compound  space group  system  observed  theory  result
Ca2AuGa5(010) surface  Cmcm  -  -  r²SCAN  adsorption energy of intact H2 (r²SCAN) -0.12 eV
Na3SrMnN3  P-31m  -  -  r²SCAN  crystal density 2.87 g/cm³; energy relative to competing phases 75 meV atom⁻¹; crystal binding energy relative to isolated atoms 3.25 eV per atom; density of states at the Fermi level 0.39 per eV per atom
PrGeSi(015) surface  Imma  -  -  r²SCAN  E_vac − EF 3.66 eV
PdAuSn2(10-10) surface  P-3m1  -  -  RPBE  E_vac − EF 4.13 eV
Ga4V2O9  P-3c1  -  -  r2SCAN+U  crystal density 5.89 g/cm³; energy relative to competing phases 41 meV atom⁻¹
BeAu2SiSe4  I-4  -  -  r2SCAN+rVV10  crystal density 7.14 g/cm³; energy relative to competing phases 154 meV atom⁻¹; crystal binding energy relative to isolated atoms 3.68 eV per atom
Ta3Ge  I-4  -  density = 14.83 g/cm³ (Fe3P type, X-ray density, X-ray powder diffraction)  r²SCAN  crystal density 14.79 g/cm³; energy relative to competing phases 19 meV atom⁻¹; crystal binding energy relative to isolated atoms 7.25 eV per atom; density of states at the Fermi level 0.61 per eV per atom
CdSnAsP  I2_12_12_1  point defect V_Cd^{×}, Cd-rich growth conditions  -  r2SCAN+rVV10  defect formation enthalpy ΔHf 2.44 eV
GdTe2 (gadolinium ditelluride)  P4/nmm  (112) slab  -  r²SCAN  E_vac − EF 4.41 eV
Al16Sn7VO32  Cm  -  -  r²SCAN  G 39 GPa; Young's modulus of elasticity 99 GPa
Ni2Te4I  R-3m  -  -  r2SCAN+rVV10  G 21 GPa; Young's modulus of elasticity 55 GPa
Ca2LaIr  Cmcm  -  -  r²SCAN  volume 31.7 Å3/atom